Simulation summary

With harmonic transition-state theory on optB88-vdW//rev-vdW-DF2, we obtain for the reaction TiI4* + SiI3* → TiI3* + SiI4* on Si/Ti-terminated C54-TiSi2(131) (axes a < b < c) (remark: the same calculation in rev-vdW-DF2 missed its lab check on barriers; only an estimate, as no saddle converged; a reactant or product has no intact minimum) a log10 of the forward rate constant in site⁻¹ s⁻¹ at 200 °C and unit coverages of 0.9, a log10 of the forward rate constant in site⁻¹ s⁻¹ at 300 °C and unit coverages of 2.9 and a log10 of the forward rate constant in site⁻¹ s⁻¹ at 400 °C and unit coverages of 4.4. With r²SCAN+rVV10, we obtain for a B atom (in BCl2; bonded to 2 Cl, and to 2 O of the surface) of reacted BCl3 (split into BCl2 (on O) and Cl (on Al)) on hydroxylated α-Al2O3(0001), with 5.1 terminal OH and 5.1 bridging OH per nm² (coverage 0.73 per nm²) (remark: other products may be lower) a shortest B-Cl bond distance of 1.81 Å, a d_max(B–Cl) of 1.85 Å, a boron–oxygen bond distance to the surface of 1.50 Å and a height relative to the topmost heavy atom of the surface before adsorption of 0.9 Å. Calculations on O3* → O2* + O* on Ru(0001) precovered with 2.9 PF3/nm² (surface cell area 1.02 nm²) with r²SCAN+rVV10//rev-vdW-DF2 (remark: the same calculation in rev-vdW-DF2 missed its lab check on clean surfaces' barriers; an adsorbed state may be short-lived; only a state on top of the layer, and a chemisorbed one may have been missed; it may split as it lands; no saddle was found on the path) yield an Ea along the proposed path (from the adsorbed reactant) of 0.06 eV. With r²SCAN, we obtain for V_O near the interfaces of SiO2 on polar-terminated GaN (1.1 Å into the amorphous SiO2 from interface 2, the N face, (000-1), of GaN against SiO2, total charge 0, reaction: Si-Si + a free H atom → Si• + H-Si, or a bridge of H) (remark: one path at one site in one model; not checked against measurements) an Ea,fwd of 0.47 eV, an activation energy of the reverse reaction of 1.66 eV and an energy change of the reaction (products minus reactants) of -1.19 eV.